{"formula": "monoclinic Sr6TeS4Se", "sg": "#12", "case": "at a pressure of 2 GPa", "xc": "HSE06", "lattice constant a [Å]": 7.495, "lattice constant b [Å]": 12.97, "lattice constant c [Å]": 7.491, "density [g/cm³]": 4.171, "mean distance to the nearest neighbour [Å]": 2.977, "shortest distance from S to its first shell of neighbours [Å]": 2.940}
{"formula": "LaInHgTe3", "sg": "Cmcm", "xc": "HSE06", "computed band gap [eV]": 1.5}